formula  case  theory  remark  density of atomic contacts across the interface between film-side O and electrode-side Ta [per nm²]  shortest O(film)–Ta(electrode) distance [angstrom]  interatomic distance averaged over O(film)···Ta(electrode) contacts [angstrom]  density of atomic contacts across the interface between film-side Zn and electrode-side Ta [per nm²]  shortest Zn(film)–Ta(electrode) distance [angstrom]  interatomic distance averaged over Zn(film)···Ta(electrode) contacts [angstrom]
short-circuited Ta(110)/wurtzite ZnO(0001)/Ta(110) capacitor  8 cation planes thick, bcc Ta strained to fit the film, single domain, at the interface that the polarization points away from  r2SCAN+rVV10  not checked against measurements; an electrode reconstructed; an interface reacted  42.1  2.06  2.11  31.0  2.72  2.95